According to ωB97M(2) with measured sublimation enthalpies, the reaction RuCp2(g) + 5 N2H4(g) → Ru(s) + 10 HCN(g) + 10 H2(g) (remark: the same calculation in ωB97M-V missed its lab check) has a 298 K reaction enthalpy of 7.14 eV.
According to CCSD(T) with measured sublimation enthalpies, the reaction Mo(PhMe)2(g) + 7 N2H4(g) → Mo(s) + 14 HCN(g) + 15 H2(g) has a 298 K reaction enthalpy of 9.37 eV.